Computed values

Task: estimate the AM05 result for orthorhombic AgScInAl (space group Pmmm, No. 47) (on the lattice of MgScInAl).
Answer: density of states within about 0.2 eV of the Fermi level 0.570 states/eV per atom and mean Fermi velocity 5.889 10⁵ m/s

Q: What does r²SCAN give for tetragonal Ni$_{4}$SnSb (space group P4mm, No. 99) (+3% shear strain between [001] and [110])?
A: The density of states within about 0.2 eV of the Fermi level is 0.666 states/eV per atom, the energy relative to the unstrained cell is 1.757 meV/atom and the shear stress is 1.274 GPa.

Q: What does HSE06 give for Mg2Sn2P3As (space group C2)?
A: The elastic Debye temperature is 315.1 K.

Task: estimate the r2SCAN+D3(BJ) result for trigonal Ag$_{8}$CuSn$_{3}$ (space group P3m1, No. 156) (at 2 GPa).
Answer: volume 18.4 Å³ per atom